Computed values

amorphous In2O3, In atom (bonded to 6 O; 3.54 Å from the defect) at an O vacancy holding one H (charge -1; as H on metal; the missing O was bonded to 3 In; nearest metals In at 2.1 Å, In at 2.4 Å, In at 2.5 Å, In at 3.2 Å and In at 3.6 Å) | r2SCAN (remark: not checked against measurements; a learned potential made the glass; it may ionize in a larger cell; metals trap two of the electrons, and in HSE06 such forms are almost never as stable as charge +1; includes a lasting rearrangement of the glass; without the cell's charged background, about 0.2 eV higher per unit of positive charge; with the core hole its sign may differ) | initial-state contribution to the In 1s binding energy shift from the average over In atoms in the defect-free film 0.17 eV | In 1s BE shift (initial state only, same atom, defective minus pristine) 0.01 eV
Ga substituting for Mo in free-standing monolayer 2H-MoS2 | r²SCAN+rVV10 (remark: such values missed their lab check) | (−2/−1) thermodynamic transition level above the valence band edge 1.96 eV | (−2/−1) thermodynamic transition level below the conduction band edge -0.19 eV | defect level ε(-1/-2) with respect to the vacuum level -4.20 eV
CHNH* fragmentation step giving CH* + NH* on a HfN(100) slab with an Hf/N mixed termination | RPBE//rev-vdW-DF2 (remark: the program warned about an electronic state; a much lower path may exist) | Ea from the adsorbed reactant 2.18 eV
the gas-phase reaction MnCp(CO)2(NH3) → MnCp(CO)2 + NH3 | ωB97M(2)//PBE0-D3(BJ) (remark: this method missed its lab check; far from the other functionals; a ground state's spin is unsure) | bond dissociation energy at 298 K (as an enthalpy) 189.5 kJ mol⁻¹
parallel bilayer of BN in Ab Ab stacking, P⊥ = 0.5 GPa, sites bottom → top, anions uppercase | LDA (remark: not checked against measurements) | energy (enthalpy) relative to Ab Bc stacking 32.17 meV per unit cell | vdW gap d_vdW (atomic plane to atomic plane) 3.504 Å
a-Ga2O3, O atom (bonded to 3 Ga at 1.82 to 1.98 Å) (the lower in coupling of 2 such), sample 4, generated by quenching, no defect introduced | r²SCAN with semicore states (remark: such values missed their lab check; a learned potential made the glass) | NQCC C_Q for ¹⁷O -5.84 MHz
a single Al adatom at an A step (with a square microfacet), with Si in every second site of its edge, of Al(111) | r²SCAN+rVV10 (remark: this method missed its lab check on metal adatoms; the adatom is metastable, as it's lower once it enters or rearranges the surface; the added element's arrangement is assumed) | adsorption energy at the step foot, relative to the free atom (negative = bound) -3.540 eV
Ir [Fm-3m], in shear on (001) along [100], other stresses relaxed | r2SCAN | modulus of rigidity at low strain 278 GPa